Simulation summary

Compound & Symmetry & Case & Method & Result \\
\hline
Na2B2MnO6 & R-3, rhombohedral & - & PBE+U & total magnetic moment per atom 0.27 μ_B/atom \\
zinc tin oxide ZnSnO2 & P4mm, tetragonal & at 2 GPa & HSE03+SOC & calculated minimum direct energy gap 2.163 eV \\